Calculated properties

At the DFT-r2SCAN level, ZnGe5P2 (P-4m2) shows a ΔH_f of -0.11 eV per atom. According to DFT-r2SCAN, AgGeSbO5 (Pna21) has a ΔH_f of -1.36 eV per atom. According to DFT-r2SCAN, K3NaGa4O8 (potassium sodium gallium oxide) (P21) has a ΔH_f of -2.02 eV per atom. When WO3 (P21/c) is measured, the formation enthalpy is -843.4 kJ/mol. According to DFT-r2SCAN, WO3 (tungsten trioxide) (P63) has a ΔH_f of -2.30 eV per atom. At the DFT-r2SCAN level, Cu26OTe20 (Pm) shows a ΔH_f of -0.07 eV per atom. According to DFT-r2SCAN, ZrNb5 (P4/mmm) has a ΔH_f of 0.04 eV per atom. At the PBE0 level, ordered In0.5Al0.5F2 (Ima2) shows a ΔH_f of -3.07 eV per atom. According to DFT-r2SCAN, LiMgTiF6 (lithium magnesium titanium fluoride) (P312) has a ΔH_f of -3.62 eV per atom. At the DFT-r2SCAN level, CsTaW2N6 (I41/amd) shows a ΔH_f of -0.70 eV per atom. At the r²SCANh level, LiTaOF4 (P4/n) shows a ΔH_f of -3.41 eV per atom. At the HSEsol level, cubic boron antimonide shows a ΔH_f of 0.29 eV per atom. At the r²SCAN+rVV10 level, ordered Ge0.5Si0.5N (P3m1) shows a ΔH_f of -0.38 eV per atom. Experimentally, C (diamond, Fd-3m) has a formation enthalpy of 0.45 kcal/mol, or 0.0195 eV/atom (298.16 K, relative to graphite). At the r²SCANh level, BC8 carbon shows a ΔH_f of 0.83 eV per atom. At the DFT-HSE06 level, Ba2AlTaO6 (barium aluminum tantalate) (Fm-3m) shows a ΔH_f of -3.11 eV per atom. At the DFT-r2SCAN level, HfZrO (hafnium zirconium oxide) (Cmmm) shows a ΔH_f of -1.86 eV per atom. According to DFT-r2SCAN, ZnPbP8 (zinc lead phosphide) (P4/nmm) has a ΔH_f of -0.11 eV per atom. At the DFT-r2SCAN level, BaLa4Si3O13 (P-6) shows a ΔH_f of -3.54 eV per atom. According to DFT-r2SCAN, BaNd2MnSeS4 (Pnma) has a ΔH_f of -2.09 eV per atom. At the DFT-r2SCAN level, CdZnAl4O8 (cadmium zinc aluminum oxide) (F-43m) shows a ΔH_f of -2.79 eV per atom. At the DFT-r2SCAN level, Ba2ZrO3(TeO3) (Cm) shows a ΔH_f of -2.76 eV per atom. According to r²SCAN0, CsScHf7O16 (cesium scandium hafnium oxide) (P1) has a ΔH_f of -3.71 eV per atom. At the r²SCAN+U level, MgCoAlO4 (magnesium cobalt aluminum oxide) (Imma) shows a ΔH_f of -2.56 eV per atom. According to DFT-r2SCAN, MgCo intermetallic (Fd-3m) has a ΔH_f of 0.04 eV per atom. At the r²SCAN+rVV10 level, Cu2Mg2Hg3CdGa2Te10 (C2) shows a ΔH_f of -0.41 eV per atom. At the HSE06+D3 level, CaGa2P2 (R-3m) shows a ΔH_f of -0.81 eV per atom. At the r²SCAN+U level, WMoO4 (P-421m) shows a ΔH_f of -2.10 eV per atom. At the DFT-r2SCAN level, Mg3GaN (Pm-3m) shows a ΔH_f of -0.46 eV per atom. According to DFT-r2SCAN, HfW2O8 (hafnium tungstate) (P2) has a ΔH_f of -2.66 eV per atom. According to DFT-r2SCAN, Sr21La6O26 (strontium lanthanum oxide) (R3m) has a ΔH_f of -2.88 eV per atom. At the DFT-HSE06 level, Ga2AlAs3 (I-4m2) shows a ΔH_f of -0.50 eV per atom. At the DFT-r2SCAN level, Ti3P2Se (P63/mmc) shows a ΔH_f of -1.26 eV per atom. At the DFT-r2SCAN level, Mg2Hf3TiCo2Ni4Sb6 (P3m1) shows a ΔH_f of -0.64 eV per atom.